First-principles data

Pt3NiSe8 in R-3m, Br replacing Se (next to 3 Pt), 1 of 32 replaced / r2SCAN+D3(BJ) / density of states within about 0.4 eV of the Fermi level 0.247 states/eV per atom
NbMoS2Se2 in Pm, P replacing Se (site 4 of 4), 1 of 8 replaced / rVV10 / density of states within about 0.4 eV of the Fermi level 0.406 states/eV per atom
Sn3Ge7Si6 in Cm, neutral Sn vacancy (site 3 of 3), 32-atom cell / optB88-vdW / density of states within about 0.4 eV of the Fermi level 0.147 states/eV per atom
ZrCuAl2 in P4/mmm, Zn replacing Al, 1 of 16 replaced / r²SCAN / density of states within about 0.4 eV of the Fermi level 0.401 states/eV per atom
Y12Ni6Sn in Im-3, neutral Sn antisite on the Ni site, 38-site supercell / r²SCAN / density of states within about 0.4 eV of the Fermi level 0.751 states/eV per atom
YRuIn3 in Pm-3m, neutral In self-interstitial, 30-site supercell / r²SCAN / density of states within about 0.4 eV of the Fermi level 0.363 states/eV per atom
WPt9In2 in P4/mmm, Pd replacing Pt (site 3 of 4), 1 of 18 replaced / SOGGA / density of states within about 0.4 eV of the Fermi level 0.516 states/eV per atom
BaOsBiO6 in P312, neutral F interstitial defect, 27-site supercell / HSE / density of states within about 0.4 eV of the Fermi level 0.092 states/eV per atom / spin polarisation near the Fermi level 96.86 % / net spin moment of the cell 2 μB / largest spin moment on one atom 0.422 μB